Calculated properties

Task: estimate the r2SCAN result for tetragonal Sc2InAl [P4/mmm, tetragonal].
Answer: volume 21 Å³ per atom

Q: What does SG4 give for trigonal VWSi2C4 [P3m1, trigonal]?
A: The calculated band gap is 0.0 eV.

Task: estimate the N12 result for trigonal CuInSe2 [P3m1, trigonal].
Answer: bulk modulus 50 GPa
Experiment gives CuInSe2 (chalcopyrite, I-42d) a bulk modulus of 62 GPa.

Q: What does r²SCAN+D3(BJ) give for Li2H4O2BrI [Pmm2] (-0.5% uniaxial strain along [001])?
A: The lowest optical phonon at the zone centre (negative if imaginary) is 46.02 cm⁻¹, the mean electronic relative permittivity is 3.029 and the long-wavelength refractive index (mean over directions) is 1.740.

Q: What does LDA give for hcp Al [P63/mmc] (+1.2% shear strain between [1-100] and [0001]) (remark: without LO-TO splitting)?
A: The highest zone-center phonon is 329 cm⁻¹.

Q: What does HSE06 give for orthorhombic MgCd3O4 [Pmmm, orthorhombic]?
A: The calculated band gap is 1.2 eV.

Q: What does HSEsol give for tetragonal MoPd2 [I4/mmm, tetragonal] (in the unit cell of TaPd2)?
A: The density of states within about 0.2 eV of the Fermi level is 0.557 states/eV per atom and the mean Fermi velocity is 2.835 10⁵ m/s.

Q: What does r²SCAN+SOC give for orthorhombic Rb2CuBi [Cmcm, orthorhombic]?
A: The volume is 38 Å³ per atom.

Task: estimate the EV93 result for orthorhombic Al4CO4 [Cmc2_1, orthorhombic].
Answer: calculated band gap 4.5 eV

Task: estimate the PBEsol result for rhombohedral KNbO3 [R3m].
Answer: calculated band gap 2.1 eV

Q: What does r²SCAN+D3(BJ) give for Hf4S5Te3 [Pm] (-0.8% uniaxial strain along [100])?
A: The density of states within about 0.4 eV of the Fermi level is 0.112 states/eV per atom, the energy relative to the unstrained cell is 0.577 meV/atom and the uniaxial stress, positive in tension is -0.878 GPa.

Task: estimate the HSE06 result for monoclinic Te3SeO8 [C2, monoclinic].
Answer: lattice constant a 6.830 Å, lattice constant b 7.003 Å, lattice constant c 7.596 Å, density 5.391 g/cm³, mean distance to the nearest neighbour 1.818 Å and β of the conventional cell 90.56 °

Task: estimate the PET-MAD-S 1.6 (machine-learned potential) result for monoclinic KSbTe2 [C2/c, monoclinic].
Answer: lowest optical phonon at the zone centre (negative if imaginary) 18.31 cm⁻¹

Task: estimate the PET-MAD-S 1.6 (machine-learned potential) result for SrPtAs [P-6m2].
Answer: energy relative to the P63/mmc structure -4.63 meV/atom

Task: estimate the HSE06 result for L12 Mn3Ge [Pm-3m] (+2% biaxial strain in the (001) plane, other dimensions held).
Answer: calculated band gap 0.0 eV
When unstrained Mn3Ge (phase not stated) is measured, the band gap is 0 eV (a metal, no gap).

Q: What does PBEsol give for cubic Ba2HfZrO6 [Fm-3m, cubic] (ε_biax = -1% in the (001) plane) (remark: without LO-TO splitting)?
A: The highest zone-center phonon is 832 cm⁻¹.

Task: estimate the HSE06 result for orthorhombic AgSn [Cmcm, orthorhombic].
Answer: volume 22 Å³ per atom

Q: What does r2SCAN give for tetragonal CsRb3Ca4As2Sb2 [I4mm, tetragonal]?
A: The highest zone-centre vibration of the computed cell is 239.3 cm⁻¹ and the energy of mixing from Cs2Ca2AsSb and Rb2Ca2AsSb in the P4mm structure is 1.942 meV/atom.

Q: What does HSEsol give for orthorhombic MoRhAg [Imm2, orthorhombic]?
A: The density of states within about 0.2 eV of the Fermi level is 0.491 states/eV per atom and the mean Fermi velocity is 5.276 10⁵ m/s.

Q: What does r2SCAN give for trigonal Li2GeSTe2 [P3m1, trigonal]?
A: The formation energy is -0.6 eV per atom.

Task: estimate the PBEsol result for rhombohedral CdZn2In2O6 [R3m, rhombohedral] (at a pressure of 5 GPa) (remark: without LO-TO splitting).
Answer: highest zone-center phonon 697 cm⁻¹

Task: estimate the LDA result for Mg2Zn3Se3TeS [Cm] (remark: doubtful).
Answer: hole mass (harmonic mean over directions) 0.577 m_e

Task: estimate the HSE06 result for tetragonal Al6As5Sb [P-4m2, tetragonal] (remark: doubtful).
Answer: electron effective mass 0.29 electron masses

Q: What does GFN1-xTB (tight binding) give for Ti2Se3 [R-3c] (+0.5% biaxial strain in the (0001) plane)?
A: The density of states within about 0.2 eV of the Fermi level is 4.010 states/eV per atom, the energy relative to the unstrained cell is 0.310 meV/atom and the mean in-plane stress, positive in tension is 0.532 GPa.

Q: What does PBEsol give for Ba2TiOS3 [Immm] (on the lattice of Ba2HfOS3)?
A: The calculated smallest direct gap is 0.824 eV.

Q: What does PET-MAD-S 1.6 (machine-learned potential) give for hexagonal InGaScP3 [P6_3mc, hexagonal]?
A: The bulk modulus is 70 GPa.

Q: What does LDA give for W2CrSe4Te2 [P3m1] (remark: not the ground state; doubtful)?
A: The electron effective mass is 1.65 electron masses.

Task: estimate the PET-OMat-S (machine-learned potential) result for orthorhombic In2Ga3N5 [Imm2, orthorhombic].
Answer: volume 13 Å³ per atom

Q: What does DD-RSH-CAM give for tetragonal K2PBr5 [I4mm, tetragonal] (in the unit cell of K2PCl5)?
A: The calculated smallest direct gap is 4.233 eV.

Q: What does HISS give for cubic Zn6In2N [Fm-3m, cubic]?
A: The volume is 16 Å³ per atom.

Task: estimate the r2SCAN result for tetragonal Y2ZnGeN4 [I-4, tetragonal].
Answer: lowest optical phonon at the zone centre (negative if imaginary) 153.8 cm⁻¹

Task: estimate the PBEsol0 result for monoclinic Cs2Al2Sb2S [C2/m, monoclinic].
Answer: calculated smallest direct gap 2.203 eV